Relaxed structures from a DFT study of cleavage through a sheet of interstitial C in the (111) plane of Rh (Fm-3m); 4.0 C per nm² or 1 per 4 primitive cells of the plane, neutral cell, cut between atomic planes 2.19 Å apart

They can include metastable forms, forms that only their symmetry keeps from distorting, and reference structures, such as a clean host or a free molecule. Many lattices were held, and may come from another functional. Learned potentials proposed many of the starting structures, and made any amorphous part.

A slab (1 C and 28 Rh atoms), relaxed in r2SCAN with the first 4 atoms held:
29
Lattice="5.3743 0 0 2.6871 4.6543 0 0 0 25.7" pbc="T T F"
Rh 1.344 0.775 12.832
Rh 4.032 0.775 12.832
Rh 2.688 3.103 12.832
Rh 5.375 3.103 12.832
Rh 1.343 0.775 6.299
Rh 4.033 0.775 6.299
Rh 2.688 3.104 6.299
Rh 5.375 3.103 6.305
Rh 2.688 1.551 8.442
Rh 5.375 1.552 8.444
Rh 4.032 3.878 8.444
Rh 6.718 3.878 8.444
Rh 0.001 0 10.621
Rh 2.688 0 10.626
Rh 1.345 2.327 10.626
Rh 4.031 2.327 10.626
Rh 2.688 1.551 15.045
Rh 5.375 1.554 15.03
Rh 4.034 3.877 15.03
Rh 6.716 3.877 15.03
Rh 0.001 0 17.199
Rh 1.343 2.327 17.21
Rh 4.033 2.327 17.21
Rh 5.375 4.653 17.21
Rh 5.375 3.103 19.348
Rh 1.298 0.748 19.484
Rh 4.078 0.748 19.484
Rh 2.688 3.157 19.484
C 2.688 1.551 20.474

A slab (1 C and 28 Rh atoms), relaxed in r2SCAN with the first 4 atoms held:
29
Lattice="5.3743 0 0 2.6871 4.6543 0 0 0 25.7" pbc="T T F"
Rh 1.343 0.776 12.832
Rh 4.031 0.776 12.832
Rh 2.687 3.103 12.832
Rh 5.374 3.103 12.832
Rh 1.343 0.774 6.294
Rh 4.031 0.776 6.291
Rh 2.688 3.103 6.294
Rh 5.373 3.103 6.294
Rh 2.687 1.552 8.439
Rh 5.375 1.552 8.439
Rh 4.031 3.878 8.443
Rh 6.718 3.878 8.439
Rh 0 0 10.622
Rh 2.687 0 10.622
Rh 1.343 2.327 10.622
Rh 4.031 2.327 10.622
Rh 2.674 1.559 15.037
Rh 5.387 1.559 15.037
Rh 4.031 3.878 15.012
Rh 6.718 3.864 15.037
Rh 2.725 0.022 17.203
Rh 5.336 0.022 17.203
Rh 4.031 2.284 17.203
Rh 1.343 2.327 17.295
C 4.031 3.878 18.48
Rh 4.031 0.776 19.454
Rh 1.343 0.822 19.626
Rh 2.647 3.08 19.626
Rh 5.414 3.08 19.626

A slab (1 C and 28 Rh atoms), relaxed in r2SCAN with the first 4 atoms held:
29
Lattice="5.3743 0 0 2.6871 4.6543 0 0 0 25.7" pbc="T T F"
Rh 1.344 0.776 12.832
Rh 4.031 0.776 12.832
Rh 2.688 3.103 12.832
Rh 5.375 3.103 12.832
Rh 1.344 0.776 6.301
Rh 4.031 0.776 6.3
Rh 2.688 3.103 6.301
Rh 5.375 3.103 6.301
Rh 2.69 1.55 8.442
Rh 5.373 1.55 8.442
Rh 4.031 3.879 8.449
Rh 6.718 3.881 8.442
Rh 1.344 2.327 10.616
Rh 4.031 2.329 10.626
Rh 2.689 4.654 10.626
Rh 5.374 4.654 10.626
Rh 2.683 1.554 15.027
Rh 5.38 1.554 15.027
Rh 6.718 3.873 15.027
Rh 4.031 3.879 15.057
Rh 2.695 0.004 17.221
Rh 5.368 0.004 17.221
Rh 1.344 2.327 17.195
Rh 4.031 2.319 17.221
Rh 4.031 0.776 19.345
Rh 1.344 0.728 19.46
Rh 2.729 3.127 19.46
Rh 5.334 3.127 19.46
C 1.344 2.327 20.455

A periodic cell of the crystal with a sheet of the guest (Rh28C), relaxed in r2SCAN:
{"group": "R-3m", "cell": {"a": 5.374, "c": 46.762}, "sites": [["C", "3a", 0, 0, 0], ["Rh", "3b", 0, 0, 0.5], ["Rh", "6c", 0, 0, 0.0733], ["Rh", "6c", 0, 0, 0.2138], ["Rh", "6c", 0, 0, 0.3586], ["Rh", "9d", 0, 0.5, 0.5], ["Rh", "18h", 0.0001, 0.5, 0.2137], ["Rh", "18h", 0.0019, 0.501, 0.0727], ["Rh", "18h", 0.0105, 0.5053, 0.359]]}
